Computed values

## TiNb₂N₃ (space group Cmcm, #63), (010) surface, 22.9 Å film
PBEsol results
N(E) within ~0.2 eV of E_F: 0.400 states/eV per atom

## In₂AsBi (space group P4mm, #99)
r2SCAN+D3(BJ) results
N(E) within ~0.2 eV of E_F: 0.220 states/eV per atom
average band velocity magnitude at E_F: 5.383 10⁵ m/s

## δ-AuSn (space group P63/mmc), (11-20) surface, 8.6 Å film
PW91 results
N(E) within ~0.2 eV of E_F: 0.418 states/eV per atom

## Rh (space group Fm3̄m, #225), (001) surface, 11.5 Å film
PBE results
N(E) within ~0.2 eV of E_F: 1.523 states/eV per atom

## SrPd2As2 (space group P4/nmm)
PBEsol results
N(E) within ~0.2 eV of E_F: 0.487 states/eV per atom

## VO₂(R), (100) surface, 4.5 Å film
PBEsol results
N(E) within ~0.2 eV of E_F: 0.388 states/eV per atom
spin polarization near the Fermi level: 96.98 %
largest on-site spin moment: 1.020 μB

## VCo2Sn (space group Fm-3m)
PBE results
N(E) within ~0.2 eV of E_F: 0.937 states/eV per atom
average band velocity magnitude at E_F: 1.632 10⁵ m/s
spin polarization near the Fermi level: 86.66 %
largest on-site spin moment: 1.050 μB

## TaNbN₂ (space group P6̄m2, #187), (112̄0) surface, 4.4 Å film
PBEsol results
N(E) within ~0.2 eV of E_F: 0.734 states/eV per atom

## LiPd, (112̄0)-cut slab, about 10 Å thick, with Zn for the outermost Li
PBEsol results
remark: doubtful
N(E) within ~0.2 eV of E_F: 0.376 states/eV per atom

## δ′-NbN
PBEsol results
N(E) within ~0.2 eV of E_F: 0.205 states/eV per atom
average band velocity magnitude at E_F: 4.605 10⁵ m/s

## VPtNi (space group Imm2, #44), (110) surface, 10.8 Å film
PBE results
N(E) within ~0.2 eV of E_F: 0.990 states/eV per atom

## SnSeTe (space group P3m1, #156), two-dimensional crystal, 1 layer
PBEsol+D3(BJ) results
N(E) within ~0.2 eV of E_F: 0.399 states/eV per atom

## Li₉Al₄ (space group P1̄, #2), (110) surface, 13.0 Å film
PBEsol results
N(E) within ~0.2 eV of E_F: 0.410 states/eV per atom

## MgZn (space group Pmmn, #59), (100) surface, 9.3 Å film
PBE results
remark: doubtful
N(E) within ~0.2 eV of E_F: 0.324 states/eV per atom

## CoNiB (space group Ima2, #46)
vdW-DF2 results
N(E) within ~0.2 eV of E_F: 1.031 states/eV per atom
spin polarization near the Fermi level: -36.13 %
largest on-site spin moment: 0.378 μB

## AgAl₃ (space group P2/c, #13), (110) surface, 14.3 Å film
PBE results
N(E) within ~0.2 eV of E_F: 0.330 states/eV per atom